the (11-21) hexagonal Ge2 P1 Pd6 surface (P-62m, hexagonal) was studied in DFT-r2SCAN, where its adsorption energy of C by r2SCAN equals 3.45 eV, its adsorption energy of CH3 by r2SCAN equals 0.67 eV and its adsorption energy of C less that of CH3 by r2SCAN equals 2.78 eV.
the (10-12) hexagonal Ni1 P1 Y1 surface (P6_3/mmc, hexagonal) was studied in DFT-r2SCAN, where its adsorption energy of C by r2SCAN equals 2.47 eV.